First-principles data

Task: estimate the HSE06 + SOC result for positive charge carriers (holes) in pyrochlore Sc2Si2O7 (Fd-3m, cubic).
Answer: thermopower at 600 K for a doping level of 1e+18 cm⁻³ 822 μV/K, thermopower at 600 K for a doping level of 1e+19 cm⁻³ 624 μV/K, thermopower at 600 K for a doping level of 1e+20 cm⁻³ 426 μV/K and thermopower at 600 K for a doping level of 1e+21 cm⁻³ 228 μV/K

Q: What does r2SCAN+rVV10 and r2SCAN give for La3InS6 (Cmc21)?
A: The frequency of the strongest Raman-active phonon is 313 cm⁻¹, the strongest Raman peak area as % of total spectral area is 11, the Raman scattering efficiency of the most intense mode is 280 ×10⁻⁹ per cm per sr, the total Raman efficiency S_tot is 2500 ×10⁻⁹ per cm per sr and the Tr(ε_∞)/3 is 5.83.

Task: estimate the HSE06 + SOC result for positive charge carriers (holes) in BaAs2P (C2/m, monoclinic).
Answer: thermopower at 900 K for a doping level of 1e+18 cm⁻³ 443 μV/K, thermopower at 900 K for a doping level of 1e+19 cm⁻³ 430 μV/K, thermopower at 900 K for a doping level of 1e+20 cm⁻³ 244 μV/K and thermopower at 900 K for a doping level of 1e+21 cm⁻³ 104 μV/K

Task: estimate the r2SCAN + SOC result for electrons in SmTe2 (P4/nmm) (remark: The undoped crystal's own electrons and holes change the coefficient by 10 μV/K or more up to 10²⁰ per cm³ at 300 K, up to 10²¹ at 600 K and up to 10²¹ at 900 K, and the second set's often at heavier doping and lower temperature too. Those values, of which some even have their sign reversed, hang on the overlap, and on giving electrons and holes the same relaxation time. r2SCAN can close a real gap).
Answer: thermopower at 600 K for a doping level of 1e+18 cm⁻³ 2 μV/K, thermopower at 600 K for a doping level of 1e+19 cm⁻³ 2 μV/K, thermopower at 600 K for a doping level of 1e+20 cm⁻³ 2 μV/K and thermopower at 600 K for a doping level of 1e+21 cm⁻³ 0 μV/K

Task: estimate the HSE06 + SOC result for CuBe2GaTe4 (I-42m, tetragonal).
Answer: σ/τ (undoped, 900 K) 0.00068 ×10¹⁸ per Ω m s

Task: estimate the DFT (r2SCAN) result for MgZn3O4 (Cm) (at 300 K).
Answer: a-axis κ_ph within one 100 nm crystallite 12 W/m·K, κ_L along b in a single 100 nm grain 17 W/m·K and phonon thermal conductivity in the c direction inside one 100 nm grain 12 W/m·K

Task: estimate the r2SCAN+rVV10 result for Ca3AsP (P2_1/c, monoclinic) (absolute temperature 600 K).
Answer: phonon thermal conductivity 1.3 W/m·K, isotopically pure κ_ph 1.3 W/m·K, κ_lat (grain size 100 nm) 1.2 W/m·K, phonon thermal diffusivity D_ph 0.84 mm²/s, volumetric specific heat at constant volume 1.55 MJ/(m³ K) and heat-capacity-weighted phonon–phonon linewidth in per cent of frequency 3.7

Task: estimate the DFT (r2SCAN) result for BaGa12O19 (P63mc).
Answer: stiffness coefficient c11 357 GPa, stiffness coefficient c12 167 GPa, stiffness coefficient c13 102 GPa, stiffness coefficient c33 266 GPa and stiffness coefficient c44 73.0 GPa